Simulation summary

CsAuSiS3 (C2/m)
functional: r2SCAN+rVV10
me* along b: 0.23 mₑ
electron effective mass along [001]: 0.58 mₑ
effective electron mass along a*: 3.4 mₑ

orthorhombic Na2YbWO4(PO4) (Ibca)
functional: r2SCAN meta-GGA
calculated smallest direct band-gap energy Eg,dir: 1.03 eV
calculated band gap including spin-orbit coupling: 0.80 eV